Sc2K2Se3S in #160 by DFT-HSE06 -> theoretical least direct gap 3.01 eV
TaCuSrS4 in #23 by DFT-r2SCAN -> formation energy -1.35 eV per atom